Calculated properties

When GaLiSSe (#24) (-3% (010) biaxial strain) is calculated with HSE06, the strain normal to the (010) plane is 2.849 %.
When Cl2HgMn (#12) (+0.8% (010) biaxial strain) is calculated with PBEsol, the strain normal to the (010) plane is -0.253 %.